Compound & Symmetry & System & Theory & Remark & Net magnetic moment [μB/atom] \\
\hline
hexagonal MnCo$_5$ & P-62m, no. 189 & - & DFT-PBEsol & doubtful & 0.54 \\
cubic NbNiCo$_4$ & F-43m, no. 216 & fixed NbRhCo$_4$ cell & DFT (LDA) & - & 0.61 \\
TiAlH6 & R-3 & on the lattice of CrAlH6 & PBEsol+SOC & - & 0.12 \\
monoclinic NaTlFe$_2$O$_4$ & C2, no. 5 & - & mTASK & - & 0.00 \\
orthorhombic V$_2$Mn$_3$Al & Cmmm, no. 65 & - & DFT-PBEsol & doubtful & 0.31 \\
monoclinic nickel tungstate (NiWO$_4$) & P2/c, no. 13 & -0.75% biaxial strain parallel to (010) & LDA+U & not the ground state & 0.33 \\
hexagonal vanadium disulfide (VS$_2$) & P6$_3$/mmc, no. 194 & - & revTPSS & - & 0.24 \\
orthorhombic CoAu$_2$CuSn$_2$ & Immm, no. 71 & uniaxial ε_[100] = +1.5%, ε$_⊥$ = 0 & DFT-PBEsol & not the ground state & 0.15 \\